First-principles data

With DFT (r2SCAN), we obtain for the platinum aluminum silicide Pt<sub>4</sub>AlSi<sub>3</sub> (Pm) a NN Pt–Si separation of 2.39 Å and a NN Pt–Al separation of 2.49 Å.